First-principles data

Task: estimate the r2SCAN result for N_O in a-InGaZnO4 (at an O site originally bonded to Ga at 1.92 Å, Zn at 2.00 Å, Ga at 2.11 Å, In at 2.25 Å) (remark: a learned potential made the glass; not checked against measurements, and a related check on crystals missed; one site in one model).
Answer: transition level above valence band (+1/-1) 0.48 eV